Computed values

At the PBE level, a two-dimensional crystal of hafnium disulfide (HfS2) shows an EA of 5.1 eV. According to PBE, BaLi2Se4Sn (I-42m) has an average volume per atom of 28 Å3/atom.